Calculated properties

PBEsol run on InAlS3 [R32] finished: density = 4.063 g/cm³, mean distance to the nearest neighbour = 2.448 Å, lattice constant a = 6.316 Å, lattice constant c = 16.89 Å, mean distance from Al to its 6 nearest neighbours = 2.436 Å
PBE run on Y2InGa9N12 [P1] finished: density = 5.742 g/cm³, mean distance to the nearest neighbour = 1.986 Å, lattice constant a = 6.326 Å, lattice constant b = 6.727 Å, lattice constant c = 8.570 Å, mean distance from In to its 4 nearest neighbours = 2.146 Å
PBE run on Al [I4/mmm] finished: density = 2.721 g/cm³, mean distance from Al to its 12 nearest neighbours = 2.856 Å [measured: Al (phase not stated): density = 2.7 g/cm³ (293 K, cubic)]
PBEsol run on willemite-II Si3N4 finished: density = 3.465 g/cm³, mean distance to the nearest neighbour = 1.747 Å, lattice constant a = 6.455 Å, mean distance from Si to its 4 nearest neighbours = 1.747 Å [measured: Si3N4 (phase not stated): density = 3.17 g/cm³ (ceramic, hot isostatically pressed, not stated)]
PBE run on CoRu2Ni2Si10 [Imm2] finished: density = 5.235 g/cm³, mean distance to the nearest neighbour = 2.352 Å, lattice constant a = 3.827 Å, lattice constant b = 5.620 Å, lattice constant c = 19.45 Å, mean distance from Co to its 8 nearest neighbours = 2.329 Å
PBEsol run on Li4Br3Cl [Pm-3m] finished: density = 3.317 g/cm³, mean distance to the nearest neighbour = 2.666 Å, lattice constant a = 5.333 Å, mean distance from Br to its 6 nearest neighbours = 2.666 Å, mean distance from Cl to its 6 nearest neighbours = 2.666 Å
r2SCAN run on Ba2SrCa15 [C2/m] finished: density = 1.932 g/cm³, mean distance to the nearest neighbour = 3.964 Å, lattice constant a = 13.36 Å, lattice constant b = 12.06 Å, lattice constant c = 11.36 Å, β of the conventional cell = 115.2 °
PBEsol run on ZnCd3Te4 [P-43m] finished: density = 5.810 g/cm³, mean distance to the nearest neighbour = 2.710 Å, lattice constant a = 6.390 Å, mean distance from Zn to its 4 nearest neighbours = 2.651 Å, mean distance from Cd to its 4 nearest neighbours = 2.808 Å
PBE run on low quartz (SiO2) finished: density = 2.476 g/cm³, mean distance to the nearest neighbour = 1.625 Å, lattice constant a = 5.029 Å, lattice constant c = 5.518 Å, mean distance from Si to its 4 nearest neighbours = 1.627 Å [measured: density = 2.65 g/cm³ (β-quartz (low-temperature form, trigonal), 293 K), a = 4.914, c = 5.405 Å (α-quartz)]
PBEsol run on GeSn4SiN8 [Pm] finished: density = 5.531 g/cm³, mean distance to the nearest neighbour = 1.893 Å, lattice constant a = 8.485 Å, lattice constant b = 3.270 Å, lattice constant c = 8.527 Å, β of the conventional cell = 119.3 °
PBE run on KMg2Zn2AsO3 [Amm2] finished: density = 3.609 g/cm³, mean distance to the nearest neighbour = 2.115 Å, lattice constant a = 4.257 Å, lattice constant b = 6.475 Å, lattice constant c = 11.40 Å, mean distance from Zn to its 2 nearest neighbours = 1.992 Å
PBEsol run on MoWCr2Si8 [P-1] finished: density = 6.725 g/cm³, mean distance to the nearest neighbour = 2.519 Å, lattice constant a = 4.425 Å, lattice constant b = 6.257 Å, lattice constant c = 6.266 Å, mean distance from W to its 10 nearest neighbours = 2.580 Å